First-principles data

| crystal | case | functional | remark | minimum log10 ratio of the uptake rate on Cu(111) to that on SiOCH at 150 °C | minimum log10 ratio of the uptake rate on Cu(111) to that on SiOCH at 250 °C | minimum log10 ratio of the uptake rate on Cu(111) to that on SiOCH at 350 °C | upper limit of log10(R_Cu(111)/R_SiOCH) for uptake at 150 °C | upper limit of log10(R_Cu(111)/R_SiOCH) for uptake at 250 °C | upper limit of log10(R_Cu(111)/R_SiOCH) for uptake at 350 °C |
|---|---|---|---|---|---|---|---|---|---|
| bare Cu(111) versus methylated amorphous SiO2 (a model of SiOCH), with 2.8 Si-CH3 and 1.4 OH per nm² | initial uptake of dicarbonyl(cyclopentadienyl)(ethyl)ruthenium after the inhibitor bis(dimethylamino)dimethylsilane (100 Pa; a layer with a one-molecule gap in each cell wherever it stays, which leaves SiOCH with none), precursor at 10 Pa | transition-state theory on rev-vdW-DF2//r²SCAN+rVV10 (no better than guessing on published processes) | this method missed its lab check on sticking probabilities; first steps on ideal surfaces, not a film's selectivity; one patch of a glass that a learned potential made; the limits are for a further step that takes 1 s or no time; the slab may have a lower form; this approach missed its lab check on selectivity; uptake on Cu(111) may be too low | 3.9 | 2.3 | 0.9 | 10.3 | 7.4 | 5.8 |